1. ScS (P63/mmc), (10-11) surface, ending in half a plane of S over S and Sc: r²SCAN directionally averaged tensile surface stress 1.2 N/m
2. SnV2O6 (P-31m), (10-12) surface, ending in O over half a plane of Sn and O: r²SCAN directionally averaged tensile surface stress 0.1 N/m
3. C₄OZr₅ (R3̄m), (101̄10) face, C4OZr5-terminated, with C4OZr5 beneath: r²SCAN directionally averaged tensile surface stress 2.4 N/m
4. Bi₂Ir (P2₁/c), (010) face, Bi-terminated, with Ir beneath: r2SCAN+rVV10 directionally averaged tensile surface stress 0.5 N/m